According to r2SCAN+rVV10, γ-InSe (R3m) with Cl on 2% of the Se sites (3.4×10²⁰ cm⁻³) (bulk layered crystal, periodic array of neutral dopants, site beside 3 In (in its layer's upper half, along z), at the undoped r2SCAN+rVV10 lattice, site symmetry 3m) (remark: not checked against measurements) has a mean nearest-neighbor distance of Cl of 2.716 Å, a displacement of Cl from the lattice site of 0.23 Å and a mean nearest-neighbor distance of the replaced atom in the undoped host of 2.645 Å.